YSbF8 (#4) (spin polarization neglected) was studied in r2SCAN+rVV10, where its formation energy per atom equals -3.3 eV per atom.
CaYFeO4 (P4/nmm) was studied in r2SCAN+U, where its density ρ equals 4.80 g/cm3 and its ΔE vs. competing phases equals 89 meV atom⁻¹.
Within r2SCAN+rVV10, the TiMnOsAl (210) surface (#216) is found to have a surface energy per unit area of 2.6 J m⁻².
Na2Si2O5·10H2O (#5) was studied in r2SCAN+rVV10, where its density ρ equals 1.93 g/cm3, its ΔE vs. competing phases equals 30 meV atom⁻¹ and its E_coh per atom equals 4.03 eV per atom.
Within r2SCAN meta-GGA, W3Co2Al (#227) is found to have a maximum on-site magnetic moment of 1.49 μ_B, a μ0M of 0.55 T, an abs(P(EF)) of 16 % and an energy advantage of parallel spin alignment over the best alternative arrangement of 47 meV per magnetic atom.
Within HSE06 hybrid DFT, AlPO4 (aluminium orthophosphate) (#82) is found to have a computed min. direct gap of 7.64 eV.
Within r2SCAN meta-GGA, GaAlBN3 (#160) is found to have a computed electronic band gap of 3.8 eV.
Al7C (P-1) was studied in r2SCAN meta-GGA, where its net magnetic moment μ equals 0.0 μ_B/atom.
Cu5O4F (#13) was studied in r2SCAN meta-GGA, where its net magnetic moment μ equals 0.0 μ_B/atom.
MgGa2SiO6 (Aem2) was studied in r2SCAN meta-GGA, where its density ρ equals 4.77 g/cm3 and its E_coh per atom equals 5.46 eV per atom.
Within r2SCAN meta-GGA, SrMg3In (#71) (spin polarization neglected) is found to have a formation energy per atom of -0.2 eV per atom.
LaInGa2O6 (#26) was studied in r2SCAN meta-GGA, where its density ρ equals 7.21 g/cm3, its ΔE vs. competing phases equals 89 meV atom⁻¹ and its E_coh per atom equals 5.30 eV per atom.